With r2SCAN+rVV10, we obtain for KTlZn2Cl8 in C2/m, no. 12 an energy separation between the two highest valence bands of 0.00 eV.
Calculations on Sc4Zr3O12 in P1 with DFT-r2SCAN yield an energy separation between the two highest valence bands of 0.04 eV.
With r2SCAN+rVV10, we obtain for KSeH in P21/m an energy separation between the two highest valence bands of 0.00 eV.
Calculations on Ba2Ca3Bi4 in P21/c with r2SCAN+rVV10 yield an energy separation between the two highest valence bands of 0.00 eV.
Calculations on Ra2SmBiO6 in Fm-3m, no. 225 with DFT-r2SCAN yield an energy separation between the two highest valence bands of 0.00 eV.
With r2SCAN+rVV10, we obtain for Ba4RhNBr2 in P2/m, no. 10 an energy separation between the two highest valence bands of 0.29 eV.
Calculations on K2NaGa3F12 in R-3m, no. 166 with DFT-r2SCAN yield an energy separation between the two highest valence bands of 0.00 eV.
With DFT-r2SCAN, we obtain for TlNbB2O6 in Pna21 an energy separation between the two highest valence bands of 0.00 eV.
With DFT-r2SCAN, we obtain for spodiosite-type Ca2(AsO4)Cl an energy separation between the two highest valence bands of 0.00 eV.
Calculations on RbSi3BO8 in C2 with DFT-r2SCAN yield an energy separation between the two highest valence bands of 0.12 eV.
With r2SCAN+rVV10, we obtain for K2Ce2SnSe6 in C2/m, no. 12 an energy separation between the two highest valence bands of 0.86 eV.
With r2SCAN+rVV10, we obtain for Bi2TeSe2 in Immm, no. 71 an energy separation between the two highest valence bands of 0.79 eV.
Calculations on Rb2Y2PtO6 in C2/m, no. 12 with DFT-r2SCAN yield an energy separation between the two highest valence bands of 0.00 eV.
With r2SCAN+rVV10, we obtain for NH4H2PO4 in P212121, no. 19 an energy separation between the two highest valence bands of 0.00 eV.
Calculations on TlIrP2S7 in C2, no. 5 with DFT-r2SCAN yield an energy separation between the two highest valence bands of 0.11 eV.
Calculations on Rb4Pr3BiS8 in R-3m, no. 166 with r2SCAN+rVV10 yield an energy separation between the two highest valence bands of 0.22 eV.
With DFT-r2SCAN, we obtain for K2TiSi3O9 in R3, no. 146 an energy separation between the two highest valence bands of 0.03 eV.
Calculations on CsAg2AuS2 in C2/m, no. 12 with r2SCAN+rVV10 yield an energy separation between the two highest valence bands of 0.18 eV.
With DFT-r2SCAN, we obtain for RuSeS in P213, no. 198 an energy separation between the two highest valence bands of 0.00 eV.
Calculations on RbNaMgCl4 in P21/m, no. 11 with r2SCAN+rVV10 yield an energy separation between the two highest valence bands of 0.00 eV.
Calculations on Ba2ZnSnSe5 in Cmc21, no. 36 with r2SCAN+rVV10 yield an energy separation between the two highest valence bands of 0.07 eV.
With r2SCAN+rVV10, we obtain for C21H14O2Se in P1, no. 1 an energy separation between the two highest valence bands of 0.45 eV.
With DFT-r2SCAN, we obtain for Sr2AlPaO6 in P21/c, no. 14 an energy separation between the two highest valence bands of 0.00 eV.
With r2SCAN+rVV10, we obtain for BaAu2SiSeS3 in P1 an energy separation between the two highest valence bands of 1.08 eV.